| formula | symmetry | method | result |
|---|---|---|---|
| rhombohedral TiSi<sub>3</sub>C<sub>4</sub> | R3m | r²SCAN | lattice parameter a 3.128 Å; cell length c 31.17 Å; density 3.398 g/cc; average nearest-neighbor distance ⟨d<sub>NN</sub>⟩ 1.904 Å |
| rhombohedral CdPbNa<sub>2</sub>Cl<sub>6</sub> | R3 | r²SCAN | lattice parameter a 6.990 Å; cell length c 18.86 Å; density 3.610 g/cc; average nearest-neighbor distance ⟨d<sub>NN</sub>⟩ 2.691 Å; average distance from Na to its 6 nearest neighbors 2.813 Å |